Sc-Co compound Sc2Co (space group I4/mcm)
functional: r2SCAN
density: 4.40 g/cm³
energy above competing phases: 63 meV/atom
states at Fermi level: 0.97 per eV per atom

Pt-Al compound PtAl (space group Fm-3m)
functional: r2SCAN
formation energy: -0.6 eV/atom
measured: PtAl (P213): formation enthalpy -47.95 kcal/mol (298 K)

Cd2AsCl (space group P-4m2)
functional: r2SCAN+rVV10
volume: 28 Å³/atom

rubidium silver iron fluoride Rb2AgFeF6 (space group Fm-3m)
functional: r2SCAN+U
calculated least direct gap: 2.12 eV

Mg3IrO6 (space group R3)
functional: r2SCAN
calculated least direct gap: 0.85 eV

Ba4Co6O13 (space group I-43m)
functional: r2SCAN+U
formation energy: -1.8 eV/atom

rubidium antimonide Rb3Sb7 (space group R3)
functional: r2SCAN+rVV10
net magnetic moment: 0.0 μB/atom

In3TaS4 (space group I-43m)
functional: PBE
density: 4.73 g/cm³
energy above competing phases: 124 meV/atom
cohesive energy: 4.00 eV/atom